First-principles data

1L-Mo0.75W0.25Te2/1L-WSe2
functional: r²SCAN+rVV10
interlayer binding energy: 17.3 meV/Å²
interlayer spacing: 3.74 Å
interface dipole: -0.0440 eV

junction between GaAsP (62.5% P) and GaAsSb (18.75% Sb), (110) orientation, at the in-plane lattice constant of GaAs
functional: HSE06 with spin–orbit coupling
band offset CBM(second layer) − CBM(first layer): -0.137 eV
band offset VBM(first layer) − VBM(second layer): -0.512 eV
calculated band gap Eg of the first layer: 1.69 eV
calculated band gap Eg of the second layer: 1.04 eV